Simulation summary

crystal  system  functional  remark  result
H_i near Al2O3/As-terminated GaAs(001)  7.3 Å into the GaAs from interface 2, the lower As-terminated (001) face of GaAs against Al2O3, bonded to 1 As + 1 Ga at charge +1, bonded to 1 Ga at charge -1  r2SCAN  one site in one model; its depth differs with its charge; the same calculation in HSE06 missed its lab check  E_t − E_v (+1/-1), GaAs 0.62 eV
an As vacancy near the interface of HfO2 on Ga-terminated GaAs(001)  7.6 Å into the GaAs from interface 1, the upper cation-terminated (001) face of GaAs against HfO2, at a site bonded to 4 Ga  HISS  one site in one model; one charge is only metastable; the same calculation in HSE06 missed its lab check  E_t − E_v (+2/+1), GaAs -0.16 eV
near-interface V_As in a pseudomorphic Al0.25Ga0.75As/GaAs(001) heterostructure  interface 1, 3.5 Å into GaAs, 4×Ga coordination  TASK  one site in one model; the same calculation in HSE06 missed its lab check  E_t − E_v (+1/-1), GaAs 0.63 eV
a P vacancy near the interface of pseudomorphic In0.5Ga0.5P on GaAs(001)  3.5 Å into the In0.5Ga0.5P from interface 1, at a site bonded to 2 Ga + 2 In  HISS  one site in one model; includes a wider rearrangement of the stack; not converged with the cell's size; the same calculation in HSE06 missed its lab check  E_t − E_v (-1/-3), GaAs 1.53 eV